A thin film exposing the (010) face of RbCo3O6 (≈13-Å-thick layer with the outermost Co substituted by Ir, indices in the ordered crystal's lattice basis) was studied in PBEsol, where its largest spin moment on one atom equals 0.544 μB.
Within r2SCAN, a substitutional P impurity at the O site in Li2O (P42/mnm, #136) (1 in every 8 substituted) is found to have a net spin moment of the cell of 1 μB and a largest spin moment on one atom of 0.433 μB.
Within HSE06, a substitutional Nb impurity at the Co site in CsCl-type CoSi (Pm-3m, #221) (x_Nb = 25%) is found to have a density of states within about 0.4 eV of the Fermi level of 0.353 states/eV per atom and a spin polarisation near the Fermi level of -17.67 %.
the PtCu4 (110) surface (I4/mmm, #139) (thickness t = 5.8 Å) was studied in r2SCAN, where its work function equals 5.02 eV.
Within PBEsol, Cr12AlGaGe2 (Fm-3, #202) is found to have a density of states within about 0.4 eV of the Fermi level of 0.695 states/eV per atom and an energy of mixing from Cr6GaGe and Cr6AlGe in the Pm-3 structure of -1.008 meV/atom.
Within HSE06, the Cd3Hg2Te5 (100) surface (Imm2, #44) (thickness t = 6.9 Å) is found to have a surface energy of 0.21 J/m².
Within r2SCAN, substitutional Ta (site 2 of 2) in 4H-Ag (P63/mmc, #194) (1 in every 36 substituted) is found to have a lattice constant a of 2.907 Å, a lattice constant c of 9.466 Å, a mean distance from the doped site to its 12 nearest neighbours of 2.889 Å and a change in volume per atom of -0.037 %.
Within r2SCAN, a neutral O vacancy in Fr5PtPoO2 (P4/mmm) (36-atom cell) (remark: doubtful: the average over energy may be far from the value at the Fermi level itself, and can even change the other way) is found to have a density of states within about 0.4 eV of the Fermi level of 0.513 states/eV per atom.
Within PBEsol, the ZrIrAs (11-20) surface (P-6m2, #187) (thickness t = 6.5 Å) is found to have a density of states within about 0.2 eV of the Fermi level of 0.644 states/eV per atom.
Within LDA, the TiV2Mo (110) surface (Fm-3m, #225) (thickness t = 6.5 Å) is found to have a density of states within about 0.2 eV of the Fermi level of 1.623 states/eV per atom.
Within HSE06, Ir4Bi4Te3S (R3, #146) is found to have a computed band gap of 0.62 eV.
Al2C (P-3m1) was studied in r2SCAN, where its formation energy equals -0.09 eV per atom.